Calculated properties

We ran r2SCAN+rVV10 on CaAu2GeSe2S2 (C2) (remark: has imaginary modes) and found that its min. phonon freq. (imag. as negative) is -58 1/cm, its frequency of the highest phonon mode is 377 1/cm and its frequency of the highest longitudinal optical (LO) mode at the Γ point is 374 1/cm.
When Ag2P3O9 (P6_3/mcm) is calculated with DFT-r2SCAN (remark: has imaginary modes), the min. phonon freq. (imag. as negative) is -67 1/cm.
When Ag4TiS4 (I-42m) is calculated with DFT-r2SCAN (remark: has imaginary modes), the min. phonon freq. (imag. as negative) is -30 1/cm, the frequency of the highest phonon mode is 417 1/cm and the frequency of the highest longitudinal optical (LO) mode at the Γ point is 417 1/cm.
When SrCuTeF (P4/nmm) is calculated with DFT-r2SCAN (remark: has imaginary modes), the min. phonon freq. (imag. as negative) is -30 1/cm, the frequency of the highest phonon mode is 353 1/cm and the frequency of the highest longitudinal optical (LO) mode at the Γ point is 353 1/cm.
When tetragonal TiIr is calculated with DFT-r2SCAN (remark: has imaginary modes), the min. phonon freq. (imag. as negative) is -90 1/cm and the frequency of the highest phonon mode is 352 1/cm.
When Heusler CuAuZn2 is calculated with DFT-r2SCAN (remark: has imaginary modes), the min. phonon freq. (imag. as negative) is -22 1/cm and the frequency of the highest phonon mode is 196 1/cm.
When Nb3P6TeO24 (R3) is calculated with DFT-r2SCAN (remark: has imaginary modes), the min. phonon freq. (imag. as negative) is -227 1/cm.
We ran r2SCAN+U on ZnSnVF6 (P-31c) (remark: has imaginary modes) and found that its min. phonon freq. (imag. as negative) is -41 1/cm and its frequency of the highest phonon mode is 469 1/cm.
When Ba(AsF6)(BF4) (Pnma) is calculated with DFT-r2SCAN (remark: has imaginary modes), the min. phonon freq. (imag. as negative) is -35 1/cm, the frequency of the highest phonon mode is 1137 1/cm and the frequency of the highest longitudinal optical (LO) mode at the Γ point is 1137 1/cm.
We ran DFT-r2SCAN on langasite-type La3Zn3SbSi2O14 (remark: has imaginary modes) and found that its min. phonon freq. (imag. as negative) is -47 1/cm, its frequency of the highest phonon mode is 987 1/cm and its frequency of the highest longitudinal optical (LO) mode at the Γ point is 985 1/cm.
We ran r2SCAN+rVV10 on Ca(BF4)2 (C2/m) (remark: has imaginary modes) and found that its min. phonon freq. (imag. as negative) is -86 1/cm, its frequency of the highest phonon mode is 1206 1/cm and its frequency of the highest longitudinal optical (LO) mode at the Γ point is 1201 1/cm.
We ran DFT-r2SCAN on ZnSnO3 (Pnma) (remark: has imaginary modes) and found that its min. phonon freq. (imag. as negative) is -57 1/cm, its frequency of the highest phonon mode is 736 1/cm and its frequency of the highest longitudinal optical (LO) mode at the Γ point is 736 1/cm.
We ran r2SCAN+U on MoSi2O6 (C2/c) (remark: has imaginary modes) and found that its min. phonon freq. (imag. as negative) is -102 1/cm, its frequency of the highest phonon mode is 1203 1/cm and its frequency of the highest longitudinal optical (LO) mode at the Γ point is 1203 1/cm.
When SrLuCuS3 (Cmcm) is calculated with DFT-r2SCAN (remark: has imaginary modes), the min. phonon freq. (imag. as negative) is -12 1/cm and the frequency of the highest phonon mode is 308 1/cm.
When RbSrPO4 (Pnma) is calculated with DFT-r2SCAN (remark: has imaginary modes), the min. phonon freq. (imag. as negative) is -53 1/cm, the frequency of the highest phonon mode is 1092 1/cm and the frequency of the highest longitudinal optical (LO) mode at the Γ point is 1092 1/cm.
We ran DFT-r2SCAN on W2B (I4/mcm) (remark: has imaginary modes) and found that its min. phonon freq. (imag. as negative) is -74 1/cm and its frequency of the highest phonon mode is 589 1/cm.
We ran DFT-r2SCAN on CsCl-type HfPd (remark: has imaginary modes) and found that its min. phonon freq. (imag. as negative) is -46 1/cm and its frequency of the highest phonon mode is 154 1/cm.
When GeF3 (Fm-3m) is calculated with DFT-r2SCAN (remark: has imaginary modes), the min. phonon freq. (imag. as negative) is -91 1/cm, the frequency of the highest phonon mode is 658 1/cm and the frequency of the highest longitudinal optical (LO) mode at the Γ point is 644 1/cm.
When La4RuCd (F-43m) is calculated with DFT-r2SCAN (remark: has imaginary modes), the min. phonon freq. (imag. as negative) is -27 1/cm and the frequency of the highest phonon mode is 140 1/cm.
When Ag4SnF10 (I4/m) is calculated with DFT-r2SCAN (remark: has imaginary modes), the min. phonon freq. (imag. as negative) is -119 1/cm.
When La2MgRhO6 (P-1) is calculated with DFT-r2SCAN (remark: has imaginary modes), the min. phonon freq. (imag. as negative) is -58 1/cm.
When AlTaO4 (Cmmm) is calculated with DFT-r2SCAN (remark: has imaginary modes), the min. phonon freq. (imag. as negative) is -17 1/cm and the frequency of the highest phonon mode is 868 1/cm.
When Ti2Sn(PO4)3 (R-3c) is calculated with r2SCAN+U (remark: has imaginary modes), the min. phonon freq. (imag. as negative) is -296 1/cm.
We ran r2SCAN+U on GaV2O6 (Cm) (remark: has imaginary modes) and found that its min. phonon freq. (imag. as negative) is -101 1/cm, its frequency of the highest phonon mode is 1051 1/cm and its frequency of the highest longitudinal optical (LO) mode at the Γ point is 1051 1/cm.
We ran DFT-r2SCAN on scheelite CsRuO4 (remark: has imaginary modes) and found that its min. phonon freq. (imag. as negative) is -29 1/cm.
We ran DFT-r2SCAN on BaSnNb2O8 (C2/m) (remark: has imaginary modes) and found that its min. phonon freq. (imag. as negative) is -43 1/cm, its frequency of the highest phonon mode is 943 1/cm and its frequency of the highest longitudinal optical (LO) mode at the Γ point is 943 1/cm.
When Mg2AuGaSe4 (I-42m) is calculated with r2SCAN+rVV10 (remark: has imaginary modes), the min. phonon freq. (imag. as negative) is -14 1/cm, the frequency of the highest phonon mode is 327 1/cm and the frequency of the highest longitudinal optical (LO) mode at the Γ point is 327 1/cm.
We ran r2SCAN+U on Nd4Ni3O8 (I4/mmm) (remark: has imaginary modes) and found that its min. phonon freq. (imag. as negative) is -81 1/cm, its frequency of the highest phonon mode is 633 1/cm and its frequency of the highest longitudinal optical (LO) mode at the Γ point is 608 1/cm.
We ran r2SCAN+rVV10 on NaBi (P4/mmm) (remark: has imaginary modes) and found that its min. phonon freq. (imag. as negative) is -22 1/cm and its frequency of the highest phonon mode is 174 1/cm.
When La4AsP2N (Cmcm) is calculated with r2SCAN+rVV10 (remark: has imaginary modes), the min. phonon freq. (imag. as negative) is -55 1/cm.
When YGa6 (P4/nbm) is calculated with DFT-r2SCAN (remark: has imaginary modes), the min. phonon freq. (imag. as negative) is -22 1/cm and the frequency of the highest phonon mode is 262 1/cm.
We ran r2SCAN+U on BaCoTaO5 (C2/c) (remark: has imaginary modes) and found that its min. phonon freq. (imag. as negative) is -93 1/cm and its frequency of the highest phonon mode is 893 1/cm.